Computed values

crystal  system  functional  remark  result
As DB (neighbors: 2 Ga, 1 Al) near the Al2O3/GaAs(001) interface (As-terminated GaAs)  1.0 Å into the GaAs from interface 2, the lower As-terminated (001) face of GaAs against Al2O3, total charge 0, reaction: As-H + H′2 → As-H′ + HH′  r2SCAN+rVV10 + transition-state theory with a kT/h prefactor  one path at one site in one model; not checked against measurements  decadic logarithm of the forward rate constant in 1/s, corrected for zero-point energy, at 125 °C -6.4; decadic logarithm of the forward rate constant in 1/s, corrected for zero-point energy, at 400 °C 1.7; common logarithm of the zero-point-corrected back-reaction rate in s⁻¹ at 125 °C -8.4; common logarithm of the zero-point-corrected back-reaction rate in s⁻¹ at 400 °C 0.5
Si dangling bond with three C back bonds near the interface of SiO2 on 4H-SiC{0001} polar faces  0.8 Å into the 4H-SiC from interface 1, the Si face, (0001), of 4H-SiC against SiO2, total charge 0, reaction: Si• + H2S → Si-SH + H  r2SCAN+rVV10 + transition-state theory with a kT/h prefactor  one path at one site in one model; more than one step, with one saddle converged; not checked against measurements  decadic logarithm of the forward rate constant in 1/s, corrected for zero-point energy, at 125 °C -4.4; decadic logarithm of the forward rate constant in 1/s, corrected for zero-point energy, at 400 °C 2.9
germanium dangling bond back-bonded to three germanium atoms near the interface of GeO2 with Ge(001)  0.9 Å into the Ge from interface 1, total charge 0, reaction: Ge-H + NH3 → Ge-NH2 + H2  HISS + transition-state theory with a kT/h prefactor  one path at one site in one model; a route with other bond changes is lower; an end point may not be fully relaxed; not checked against measurements  decadic logarithm of the forward rate constant in 1/s, corrected for zero-point energy, at 125 °C -10.2; decadic logarithm of the forward rate constant in 1/s, corrected for zero-point energy, at 400 °C -0.6; common logarithm of the zero-point-corrected back-reaction rate in s⁻¹ at 125 °C -9.9; common logarithm of the zero-point-corrected back-reaction rate in s⁻¹ at 400 °C -0.4
silicon dangling bond back-bonded to three silicon atoms near the interface of HfSiO4 with Si(001)  0.5 Å into the Si from interface 2, the lower (001) face of Si against HfSiO4, total charge 0, reaction: Si-H + H′2 → Si-H′ + HH′  HISS + transition-state theory with a kT/h prefactor  one path at one site in one model; the same calculation in HSE06 missed its lab check  decadic logarithm of the forward rate constant in 1/s, corrected for zero-point energy, at 125 °C -20.0; decadic logarithm of the forward rate constant in 1/s, corrected for zero-point energy, at 400 °C -6.3; common logarithm of the zero-point-corrected back-reaction rate in s⁻¹ at 125 °C -20.5; common logarithm of the zero-point-corrected back-reaction rate in s⁻¹ at 400 °C -6.6
oxygen vacancy near the interface of silicon (110) with SiO2  2.6 Å into the amorphous SiO2 from interface 1, total charge 0, reaction: Si-Si + H2 → Si-H + H-Si  HISS + transition-state theory with a kT/h prefactor  one path at one site in one model; may include a change elsewhere in the stack; not checked against measurements  decadic logarithm of the forward rate constant in 1/s, corrected for zero-point energy, at 125 °C -16.3; decadic logarithm of the forward rate constant in 1/s, corrected for zero-point energy, at 400 °C -4.2; common logarithm of the zero-point-corrected back-reaction rate in s⁻¹ at 125 °C -27.0; common logarithm of the zero-point-corrected back-reaction rate in s⁻¹ at 400 °C -10.5
a Si dangling bond (backed by three O) near the interface of SiO2 on Si0.5Ge0.5(001) strained to Si  3.6 Å into the amorphous SiO2 from interface 2, total charge 0, reaction: Si-H + HCl → Si-Cl + H2  r2SCAN+rVV10 + transition-state theory with a kT/h prefactor  one path at one site in one model; not checked against measurements  decadic logarithm of the forward rate constant in 1/s, corrected for zero-point energy, at 125 °C -6.0; decadic logarithm of the forward rate constant in 1/s, corrected for zero-point energy, at 400 °C 2.0
a Ge dangling bond (backed by two Ge and one O) near the interface of Al2O3 on Ge(001)  0.3 Å into the Ge from interface 2, the lower (001) face of Ge against Al2O3, total charge 0, reaction: Ge-H + H2O → Ge-OH + H2  HISS + transition-state theory with a kT/h prefactor  one path at one site in one model; not checked against measurements  decadic logarithm of the forward rate constant in 1/s, corrected for zero-point energy, at 125 °C -9.7; decadic logarithm of the forward rate constant in 1/s, corrected for zero-point energy, at 400 °C -0.2; common logarithm of the zero-point-corrected back-reaction rate in s⁻¹ at 125 °C 1.5; common logarithm of the zero-point-corrected back-reaction rate in s⁻¹ at 400 °C 6.4
In dangling bond (backed by two As and two O) near the Al2O3/In-terminated InAs(001) interface  1.0 Å into the InAs from interface 1, the upper cation-terminated (001) face of InAs against Al2O3, total charge 0, reaction: In-H → bare In + H in a nearby bond  r2SCAN + transition-state theory with a kT/h prefactor  one path at one site in one model; the bonds that change differ from those named; HSE06 and r2SCAN have different tops; a lower spin state wasn't relaxed; not checked against measurements  decadic logarithm of the forward rate constant in 1/s, corrected for zero-point energy, at 125 °C -4.3; decadic logarithm of the forward rate constant in 1/s, corrected for zero-point energy, at 400 °C 2.9; common logarithm of the zero-point-corrected back-reaction rate in s⁻¹ at 125 °C -3.2; common logarithm of the zero-point-corrected back-reaction rate in s⁻¹ at 400 °C 3.6
a Ge dangling bond (backed by two Ge and one O) near the interface of HfO2 on Ge(001)  0.4 Å into the Ge from interface 2, the lower (001) face of Ge against HfO2, total charge 0, reaction: Ge-H → bare Ge + H in a nearby bond  RPBE + transition-state theory with a kT/h prefactor  one path at one site in one model; not checked against measurements  decadic logarithm of the forward rate constant in 1/s, corrected for zero-point energy, at 125 °C -3.0; decadic logarithm of the forward rate constant in 1/s, corrected for zero-point energy, at 400 °C 3.8; common logarithm of the zero-point-corrected back-reaction rate in s⁻¹ at 125 °C 8.6; common logarithm of the zero-point-corrected back-reaction rate in s⁻¹ at 400 °C 10.6
silicon dangling bond back-bonded to three silicon atoms near the interface of HfO2 with Si(001)  0.6 Å into the Si from interface 1, the upper (001) face of Si against HfO2, total charge -1, reaction: Si-H + H in a bond of the channel → bare Si + H2  HISS + transition-state theory with a kT/h prefactor  one path at one site in one model; the same calculation in HSE06 missed its lab check  decadic logarithm of the forward rate constant in 1/s, corrected for zero-point energy, at 125 °C 1.0; decadic logarithm of the forward rate constant in 1/s, corrected for zero-point energy, at 400 °C 6.1
a regular Hf-O bond near the interface of orthorhombic Hf0.5Zr0.5O2(100) on amorphous Al2O3  0.0 Å into the amorphous Al2O3 from interface 1, total charge 0, reaction: among the atoms of Hf-O + H2O, a step that breaks Al-O, Al-O, Al-O and O-H and forms Zr-O, Hf-O, Al-O, Al-O, Al-O and O-H  HSE06 + transition-state theory with a kT/h prefactor  one path at one site in one model; a more direct path may be much lower; more than one step, with one saddle converged; not checked against measurements  decadic logarithm of the forward rate constant in 1/s, corrected for zero-point energy, at 125 °C -1.0; decadic logarithm of the forward rate constant in 1/s, corrected for zero-point energy, at 400 °C 4.9; common logarithm of the zero-point-corrected back-reaction rate in s⁻¹ at 125 °C -0.8; common logarithm of the zero-point-corrected back-reaction rate in s⁻¹ at 400 °C 5.0
three-coordinated Si defect (2 × N, 1 × O neighbors) near the interface of Si(001) with Si4O5N2  4.1 Å into the amorphous Si4O5N2 from interface 1, total charge 0, reaction: Si-H + HCl → Si-Cl + H2  HISS + transition-state theory with a kT/h prefactor  one path at one site in one model; not checked against measurements  decadic logarithm of the forward rate constant in 1/s, corrected for zero-point energy, at 125 °C 3.6; decadic logarithm of the forward rate constant in 1/s, corrected for zero-point energy, at 400 °C 7.6; common logarithm of the zero-point-corrected back-reaction rate in s⁻¹ at 125 °C 3.7; common logarithm of the zero-point-corrected back-reaction rate in s⁻¹ at 400 °C 7.7